Compound  Symmetry  Case  Theory  Remark  Result
RbLi5Bi2  P3m1  -  B1WC  -  V/N 26.6 Å³ per atom
half-Heusler LiMgSb  F-43m  -  DFT-PBEsol  without LO-TO splitting  highest Γ-point phonon frequency 278 cm-1
KMg4Sb3  R-3m  (0001) plane strained biaxially by +3%  DFT-HSE06  -  lowest ω_opt(Γ) (< 0 if imaginary) 48.09 cm-1
D022 VPd3  -  (001) plane strained biaxially by +1%  HISS  -  magnetic moment 0.68 Bohr magnetons per atom
KSbSe2  C2/c  -  DFT-r2SCAN  -  mh* (harmonic average over directions) 1.127 m_e
Hf2NbAg  P4/mmm  -  DFT-HSE06  -  D(E) averaged from about 0.2 eV below to about 0.2 eV above EF 0.759 states/eV per atom; Fermi-surface average of vF 4.608 10⁵ m/s
Be3Zn5S8  P3m1  -  DFT-PBEsol  without LO-TO splitting  highest Γ-point phonon frequency 622 cm-1
GaAl2As3  I-4m2  +2% uniaxial strain along [001]  DFT-r2SCAN  -  V/N 23.0 Å³ per atom
CaInGaTe2S2  P1  -  TASK  -  mh* (harmonic average over directions) 1.625 m_e
CsScSe2  R-3m  -  PET-OMAD-S (machine-learned potential)  -  C44 27.85 GPa; Poisson's ratio (Voigt–Reuss–Hill average) 0.246; polycrystalline longitudinal sound velocity 3.902 km/s; polycrystalline transverse sound velocity 2.263 km/s; elastic-constant Debye temperature TD 246.2 K
H2Hg2O3  P-3m1  in the H2Cd2O3 lattice  BEEF-vdW  -  D(E) averaged from about 0.2 eV below to about 0.2 eV above EF 0.278 states/eV per atom
Cs5HBr4  C2/m  -  DFT-PBEsol  -  V/N 43.7 Å³ per atom